Computed values

tetragonal HgZn2SSe2 (I-4m2) / DFT (PBEsol) / elastic Debye temperature θ_D 226.7 K
monoclinic NaSc7C6 (P21), two solute atoms far from each other / DFT-LDA (remark: doubtful: it includes the strain energy of another functional's geometry) / pair interaction energy E_int (negative values indicate attraction) 0.558 eV
Li2CrCl4 (C2/c) / ωB97X (remark: not the ground state; doubtful) / calculated largest energy gap near the Fermi level 8.801 eV
Nb2Ti3C5 (R-3m), neutral C vacancy (site 3 of 3), 40-atom cell / DFT (PBEsol) / average DOS within approximately ±0.4 eV of the Fermi level 0.301 states/eV per atom
Mg2Ag2Ga2Se5I (P1), close pair / r2SCAN meta-GGA / calculated largest energy gap near the Fermi level 0.584 eV / calculated electronic gap between occupied and empty levels 0.584 eV
tetragonal La2Rh4AgSb3 (P-4m2) / r2SCAN meta-GGA (remark: doubtful: the average over energy may be far from the value at the Fermi level itself, and can even change the other way) / average DOS within approximately ±0.4 eV of the Fermi level 0.573 states/eV per atom
cubic IrSn2 (Fm-3m), Sn-site In, site fraction 1/16 / optB88-vdW / average DOS within approximately ±0.4 eV of the Fermi level 0.459 states/eV per atom
In6NPAs4 (Pm), neutral As vacancy (site 2 of 4), 24-atom cell, from the pure elements / r²SCAN+D4 / formation enthalpy 2.4 eV